Computed values

Calculations on AlPd₄ (I4/m, no. 87) with r2SCAN meta-GGA yield a bulk elastic modulus of 183 GPa.
Calculations on Ti2Re (P-3m1) with r2SCAN meta-GGA yield a bulk elastic modulus of 191 GPa.